DFT results

## CuMnS2 (space group R-3m, no. 166), keeping the CuMnSe2 lattice
DFT (PBE) results
near-Fermi-level density of states (DOS, window half-width ≈ 0.2 eV): 0.340 states/eV per atom
average Fermi velocity: 5.288 10⁵ m/s
spin polarization near the Fermi level: 99.18 %
largest on-site spin moment: 4.033 Bohr magnetons